- clean, distorted cubic TaN(100) surface, surface N atom (bonded to 4 Ta, and to Al of the adsorbate; 0.3 Å above the adsorbate-free surface's top heavy atom) beside intact adsorbed AlMe2(OiPr), adsorbate coverage of 0.65 per nm²: r2SCAN+rVV10 (remark: the thin slab distorts; the surface is metastable, as it has a lower form) shortest bond length N-Ta 2.14 Å, longest bond length N-Ta 2.35 Å, bond length N-Al (to the adsorbate) 1.87 Å